Formula & System & Theory & Remark & Result \\
\hline
SiO$_{2}$(101) (α-cristobalite) with a surface hydroxyl density of 4.9 nm⁻² in the form of single silanols & etch step (*NH)(*O)2SiF + H2O(g) → (*O)2SiF(OH) + *NH2 (H2O breaking the Si-N back bond; NH in place of one of the site's O neighbours), 1.63 nm² cell & ωB97M-V//r²SCAN+rVV10 & not checked against measurements & ΔE$_{ads}$ before reaction (negative if bound) -0.54 eV; minimum ΔE$_{rxn}$ over the sites sampled (separated reactants → product) -0.02 eV \\
Si(001)-(2×1):H with non-rebonded SB steps & reaction SiHCl(g) + H* → SiH2Cl* (insertion in a surface bond) at a surface Si atom at a step's edge, 4.73 nm² cell & r²SCAN+rVV10 & not checked against measurements & adsorption energy of the reactant before it reacts (negative values mean binding) -0.82 eV; product energy referenced to the separated reactants -2.41 eV \\